substitutional Fe on the In site near the amorphous Al2O3/bixbyite In2O3(001) interface, 3.7 Å from interface 1, on the bixbyite In2O3 side
functional: TASK
remark: one site in one model; the same calculation in HSE06 missed its lab check
thermodynamic charge transition level ε(+1/0) above the valence-band maximum of bixbyite In2O3: 0.08 eV